[HSE06] BeY3CrS7 [P63], neutral S vacancy (site 3 of 3), 24-atom cell, from the pure elements (remark: not the ground state; doubtful: it includes the strain energy of another functional's geometry): formation enthalpy = 2.47 eV
[HSE06] (10-10)-oriented MgLaPd surface [P-62m, hexagonal], 19.8 Å thin film: theoretical band gap = 0.00 eV